Computed values

AlAs (space group F-43m), Frank partial of interstitial type, Burgers vector 1/3⟨111⟩, line along ⟨110⟩, fault plane (111), lowest core structure found, dipole array with cores 19 Å apart by dielectric-dependent r²SCAN hybrid on r²SCAN geometries (remark: the same calculation in HSE06 missed its lab check; the cell has little or no gap, so it may not be converged) → highest occupied level relative to the bulk VBM, over both cores (bulk band gap 2.35 eV) 1.05 eV, energy of the lowest empty state with respect to the top of the bulk valence band, taken over both cores, at a bulk energy gap of 2.35 eV 1.58 eV